DFT results

a-InGaZnO<sub>4</sub> cooled at a rate of 270 × 10¹² K/s, O atom (bonded to 2 Ga and 1 Zn; 3.58 Å from the defect) at an O vacancy (charge +2; the missing O was bonded to 3 In and 1 Zn; nearest metals In at 1.8 Å, Zn at 2.2 Å, In at 2.4 Å, In at 2.6 Å and Zn at 3.3 Å)
functional: HSE06 on r²SCAN geometries
remark: such values missed their lab check; a learned potential made the glass; includes a lasting rearrangement of the glass
¹⁷O C_Q: 5.27 MHz